{"formula": "orthorhombic SrHN", "sg": "Cmcm", "case": "(001) surface, d_slab = 10.8 Å", "xc": "HSE06", "surface energy per unit area [J/m^2]": 0.30}
{"formula": "tetragonal potassium manganese trichloride", "sg": "P4/mbm", "case": "(100) surface, d_slab = 10.3 Å", "xc": "HSE03", "remark": "not the ground state", "magnetization M [μB per atom]": 1.00}
{"formula": "orthorhombic Mg2CdY3Au2Ag", "sg": "Amm2", "xc": "r²SCAN", "incompressibility [GPa]": 76}
{"formula": "Ge2Si5", "sg": "I-4m2", "case": "neutral Ge vacancy (site 1 of 2), 70-atom cell, Ge-rich", "xc": "r²SCAN", "formation energy E_f [eV]": 3.44}
{"formula": "tetragonal dizinc titanate", "sg": "P4322", "case": "Si substitutional on Zn (Si(Zn)) (6-fold site), 1/8 substitution", "xc": "AK13", "calculated largest gap near E_F [eV]": 1.996, "calculated HOMO-LUMO gap [eV]": 0.392, "experiment": "undoped Zn2TiO4 (cubic inverse spinel, Fd-3m): optical gap 3.56 eV (direct Tauc plot, phase assigned within multiphase powder, diffuse reflectance Tauc plot)"}
{"formula": "monoclinic In2Ga3N3As2", "sg": "Cm", "case": "(010) surface, d_slab = 3.6 Å", "xc": "r²SCAN", "ionization energy [eV]": 5.46}
{"formula": "orthorhombic MgCu2O4", "sg": "Imma", "case": "neutral Mg vacancy (V(Mg)), 28-site supercell", "xc": "PBEsol", "electronic density of states near the Fermi level (within about 0.4 eV) [states/eV per atom]": 0.748, "degree of spin polarisation around E_F [%]": -19.42, "net spin magnetic moment per cell [Bohr magnetons]": 4.559, "largest local spin magnetic moment μ_spin [Bohr magnetons]": 0.443}
{"formula": "cubic ZrAu2Ga", "sg": "Fm-3m", "xc": "HSE06", "remark": "doubtful: it includes the strain energy of another functional's geometry", "formation energy per atom [eV atom⁻¹]": -0.48}